First-principles data

Mo(OH)F₄* → MoF₄* + OH* on Mo(110)
functional: harmonic transition-state theory on rev-vdW-DF2
remark: this method missed its lab check on barriers
log10 kf(200 °C) in s⁻¹: 12.1
log10 kf(300 °C) in s⁻¹: 12.3
log10 kf(400 °C) in s⁻¹: 12.5
log10 kb (s⁻¹ per site, unit coverages) at 300 °C: 7.0

TaN in P6̄m2, oxygen diffusing interstitially
functional: PBEsol on rescaled r2SCAN geometries
remark: not checked against measurements; a lower path may have been missed
diffusion barrier along [001] without ZPE correction: 3.55 eV
ZPE-corrected migration barrier in the [001] direction (ZPE from r2SCAN): 3.51 eV

amorphous In-Ga-Zn oxide (In:Ga:Zn = 2:1:3), Zn atom (bonded to 5 O; 2.91 Å from the defect) at an O vacancy (charge 0; the missing O was bonded to 2 In, 1 Ga and 1 Zn; nearest metals Ga at 1.7 Å, In at 2.1 Å, In at 2.4 Å, Zn at 2.7 Å and Zn at 2.9 Å)
functional: HSE06 on r2SCAN geometries
remark: such values missed their lab check; a learned potential made the glass; it may ionize in a larger cell
⁶⁷Zn NQCC (C_Q): 20.2 MHz

gas-phase dissociative electron attachment e⁻ + NtBu → (CH3)2CN + CH3⁻, parent molecule: tert-butylnitrene
functional: PBE0-D3(BJ)//ωB97X-D3(BJ)
remark: not checked against measurements
minimum energy thermochemically required for the reaction at 0 K: 0.87 eV

NiSi in Pmmn, r2SCAN-relaxed structure, a < b < c
functional: PBEsol + Boltzmann transport with a constant relaxation time
remark: the same calculation in r2SCAN missed its lab check on Hall coefficients for a constant mean free path; the mean Hall coefficient's sign depends on the scattering that is assumed
ordinary low-field Hall coefficient RH for B ∥ a at 295 K (negative for electrons): 2.43 ×10⁻¹⁰ m³/C
ordinary Hall effect (OHE) coefficient in a weak b-axis magnetic field at 295 K (negative for electrons): -0.849 ×10⁻¹⁰ m³/C
low-field ordinary RH (295 K, H ∥ c): 1.49 ×10⁻¹⁰ m³/C
directionally averaged low-field Hall coefficient R0 at T = 295 K: 1.02 ×10⁻¹⁰ m³/C

interstitial H in amorphous InGaZnO4 of low density (5.53 g/cm³), Fermi level at the conduction band minimum, against ½H2
functional: HSE06
remark: a learned potential made the glass; the activation energy is too high, to judge by measurements
standard deviation across samples of the minimum formation energy plus long-range diffusion barrier, charge +1: 0.10 eV

surface reaction Si₂H₆* → SiH₃SiH₂* + H* over Ru(0001) in the presence of 1.9 adsorbed acac groups per nm², 1.59 nm² cell, acac: acetylacetonate
functional: RPBE//rev-vdW-DF2
TS energy vs. gas-phase reactant: -3.13 eV

methylated amorphous SiO2 (a model of SiOCH), with 2.8 Si-CH3 and 1.4 OH per nm², reaction O-H* + Ru(EtCp)2 → O-Ru(EtCp)* + EtCpH (Ru(EtCp)2 = bis(ethylcyclopentadienyl)ruthenium) at a full inhibitor layer of butyl(dimethylamino)dimethylsilane (bound by SiMe2(nBu)(NMe2) + H* → SiC6H15* + C2H7N; 0.7 per nm²), 1.45 nm² cell, gas at 10 Pa
functional: transition-state theory on rev-vdW-DF2//r2SCAN+rVV10
remark: not checked against measurements; one patch of a glass that a learned potential made; the slab may have a lower form; with estimated vibrations
log10 of the net rate per site in s⁻¹ at 150 °C, ignoring competing reactions: -28.1
log10 of the net rate per site in s⁻¹ at 250 °C, ignoring competing reactions: -22.0
log10 of the net rate per site in s⁻¹ at 350 °C, ignoring competing reactions: -17.9

wurtzite-type GaN with magnesium substituted on 12.5% and hafnium on 12.5% of the cation sites, stress-free, Ga₃₆Mg₆Hf₆N₄₈ SQS supercell, one configuration, monodomain
functional: r2SCAN+rVV10
remark: not checked against measurements
piezoelectric modulus e33: 1.53 C/m2
piezoelectric modulus e31: -0.54 C/m2
piezoelectric modulus e15: -0.27 C/m2
e31,f piezoelectric coefficient of a substrate-clamped film: -1.16 C/m2

the reaction MoOI* → MoI* + O* on Si-terminated hexagonal MoSi2(10-11)
functional: RPBE//rev-vdW-DF2
remark: this method puts whole depositions too far uphill
reaction energy with each species adsorbed separately: -0.29 eV

unsupported 8-cation-layer HfO₂ (1̄01) slab cleaved from the monoclinic P21/c phase, each face losing 3 O per 35 Å² and gaining 2 F for every O lost
functional: r2SCAN+rVV10
remark: not checked against measurements
interlayer relaxation between cation layers 1 and 2 relative to the bulk (numbered from the surface, averaged over both faces): 9.5 %
interlayer relaxation between cation layers 2 and 3 relative to the bulk (numbered from the surface, averaged over both faces): 2.4 %
interlayer relaxation between cation layers 3 and 4 relative to the bulk (numbered from the surface, averaged over both faces): -0.8 %
interlayer relaxation between cation layers 4 and 5 relative to the bulk (numbered from the surface, averaged over both faces): -0.7 %

one added water molecule (whole or as two hydroxyls) in amorphous In-Ga oxide (In:Ga = 1:1), at a site beside a void where it rests at charge 0 as two hydroxyls, with O bonded to In at 2.15 Å, Ga at 2.19 Å, In at 2.34 Å, and O bonded to In at 2.21 Å, In at 2.29 Å
functional: DD-PBE0
remark: a learned potential made the glass; not checked against measurements, and a related check on crystals missed; one site in one model
energy difference ΔE (two hydroxyls minus intact molecule): -0.29 eV

amorphous SiN:H network in which H makes up 20% of the atoms (Si₄₄N₆₂H₂₆ cell), reaction Si-H + H2O → Si-OH + H2 of one molecule with one Si-H bond, for a single 1.48 Å bond judged typical, the attacked silicon binding hydrogen at 1.48 Å and three nitrogen atoms at 1.73, 1.74 and 1.81 Å, the leaving hydrogen binding 1 Si
functional: r2SCAN on r2SCAN+rVV10 geometries
remark: barely checked against measurements; the glass is a bond-switching model; probably about 0.2 eV too low, to judge by coupled cluster on molecules
reaction barrier measured from the free molecule and the empty glass: 1.88 eV
reaction barrier measured from the molecule's most stable state beside the bond: 2.35 eV

gaseous TaCl5(NHMe2), name: pentachloro(dimethylamine)tantalum
functional: ωB97X-D3(BJ)
zero point energy (ZPE): 2.836 eV

HCOOH* + Cl* → HCOO* + HCl* step on the (111) surface of Rh
functional: optB88-vdW//rev-vdW-DF2
remark: the same calculation in rev-vdW-DF2 missed its lab check
activation energy relative to the separately adsorbed reactants: 0.84 eV

the gas-phase silylation Ru(CH3)Cp(CO)2 + SiH4 → Ru(SiH3)(CH3)(CO)2 + CpH
functional: ωB97X-D3(BJ)
ΔS‡(298 K, 1 bar) relative to separated reactants on the singlet surface: -133.8 J/(mol K)
ZPVE term in the enthalpy barrier for the singlet channel with respect to infinitely separated reactants: -0.5 kJ mol⁻¹

the aqueous cleavage of the Ge-Ge bond of GeH2(OH)-GeH3 (a cluster model of germanium) by HF2⁻, 3 further explicit waters, etchant at 1 mol/L, direct path with no adduct
functional: ωB97M-V/SMD//B3LYP-D4
remark: this method missed its lab check
free energy of the pre-reaction complex with respect to the isolated reactants at 25 °C: 22.6 kJ mol⁻¹
relative free energy of the post-cleavage intermediate carrying a new group on its center (25 °C, sum of isolated reactants set to zero): 116.5 kJ mol⁻¹
relative Gibbs energy of TS2 (hydrogen transfer, 25 °C, separated reactants as zero): 122.3 kJ mol⁻¹
Gibbs energy ΔG of the post-reactive complex relative to the reactants at infinite separation (25 °C): -1.2 kJ mol⁻¹

the gas-phase dissociation InH(NH3)⁺ → InH + NH3⁺
functional: ωB97M-V//ωB97X-D3(BJ)
remark: not checked against measurements
reaction energy for dissociation at 0 K: 3.56 eV

gas-phase dissociation Ni(iPr-amd) → Ni + iPr-amd, iPr-amd: N,N'-diisopropylacetamidinato
functional: PBE0-D3(BJ)//ωB97X-D3(BJ)
remark: not checked against measurements
bond dissociation energy (BDE) at 0 K: 3.12 eV

ABC-type thermal Ir ALD on Ir(211) (A: Ir(acac)(CO)₂, B: O₃, C: H₂), doses: 10 Pa for 2 s then 100 Pa for 10 s then 100 Pa for 10 s, with 5 s purges, acac: acetylacetonate
functional: a mean-field microkinetic model on rev-vdW-DF2 (worse than guessing on published processes)
remark: this model missed its lab check; every site acts as a step edge in the model; the precursor already loosens a ligand as it lands; the model has no sink for the precursor's carbon, so any that stays limits growth; no growth of Ir; that may be false, as this functional puts deposition too far uphill
net growth per cycle (GPC) of Ir at 100 °C: 0.00 atoms/nm²

Be–Cr pair (neutral atoms, isolated), most stable electronic state found, E = 0 for the dissociated atoms
functional: scalar-relativistic LDA
remark: not checked against measurements
interaction energy at a separation of 1.3 Å: 5.272 eV
interaction energy at a separation of 1.4 Å: 3.589 eV
interaction energy at a separation of 1.5 Å: 2.268 eV
interaction energy at a separation of 1.6 Å: 1.345 eV
interaction energy at a separation of 1.8 Å: -0.067 eV
interaction energy at a separation of 2 Å: -0.886 eV

the reaction Mo(N(CH3)2)3N* + H* → Mo(N(CH3)2)2N* + HN(CH3)2* on Mo/N-terminated β-Mo2N(001)
functional: optB88-vdW//rev-vdW-DF2
remark: this method puts whole depositions too far uphill
reaction energy with each species adsorbed separately: -0.17 eV

tBuCOOH adsorbed on bare Co(0001), intact molecule, surface coverage 1.19 nm^-2
functional: vdW-DF2
minimum O-Co distance between adsorbate O and surface Co: 2.14 angstrom

the reactant complex of the gas-phase addition MoOCl4 + NH3 → Mo(NH2)(OH)Cl4, singlet
functional: ωB97X-D3(BJ)
H-N internuclear distance for the bond broken in going from reactants to products: 1.02 angstrom
bond order (Mayer) of the H–N bond broken on going from reactants to products: 0.95
distance between the Mo and N atoms that become bonded in the reaction: 2.28 angstrom
Mayer bond order of the new Mo–N bond made by the reaction: 0.50
distance between the H and O atoms that become bonded in the reaction: 2.62 angstrom
Mayer bond order of the new H–O bond made by the reaction: 0.00